Computed values

[rVV10] epsilon-indium(II) selenide (P-6m2, no. 187): energy relative to the R3m phase = 0.49 meV per atom
[r²SCAN] AlSe (aluminium monoselenide) (R-3m, no. 166) (remark: doubtful: it includes the strain energy of another functional's geometry): energy relative to the R3m phase = 4.78 meV per atom
[PBEsol+SOC] rock-salt germanium carbide (Fm-3m, no. 225) (remark: doubtful: it includes the strain energy of another functional's geometry): energy relative to the R3m phase = 750.3 meV per atom
[bond-order (force field)] ordered Cd0.5Zn0.5Te (P-4m2, no. 115): energy relative to the R3m phase = -11.37 meV per atom
[PET-OMAD-S (machine-learned potential)] Mo2GaC MAX phase (P63/mmc): energy relative to the R3m phase = -3.09 meV per atom
[LDA] GaS (gallium monosulfide) (P63/mmc, no. 194) (remark: doubtful: it includes the strain energy of another functional's geometry): energy relative to the R3m phase = 237.2 meV per atom
[RPA@r²SCAN] HfSnO3 (R3m, no. 160), R3c starting geometry: energy relative to the R3m phase = -0.03 meV per atom
[HSE] Nb2GaC (niobium gallium carbide) (R-3m, no. 166) (remark: doubtful: it includes the strain energy of another functional's geometry): energy relative to the R3m phase = 89.42 meV per atom
[rev-vdW-DF2] Te2Se (Cmcm, no. 63) (remark: doubtful): energy relative to the R3m phase = 47.96 meV per atom
[PET-MAD-S 1.6+D3(BJ) (machine-learned potential)] CuAu-ordered Ga0.5Al0.5N: energy relative to the R3m phase = -0.87 meV per atom
[LDA] ordered Mg0.5Zn0.5S (P-4m2, no. 115): energy relative to the R3m phase = -4.66 meV per atom